crystal, symmetry, case, method, theoretical bandgap [eV], expt.
yttrium disilicide, Cmcm, -, PBEsol, 0.00, "YSi2 (phase not stated): band gap 0 eV (metallic, no gap)"
Ga2BPAs2, Imm2, -, GW (G0W0 from HSE06), 1.27, -
CdI2-type vanadium(IV) telluride, -, +0.5% uniaxial strain parallel to [0001], LDA, 0.00, -
Ni7Li3, C2/m, -, PBEsol, 0.00, -